1. Ga3B5N4As4 in Cm, neutral Ga-on-As antisite (site 4 of 4), 32-atom cell: HSE12s electronic DOS in a window of about ±0.4 eV centered on the Fermi energy 0.040 states/eV per atom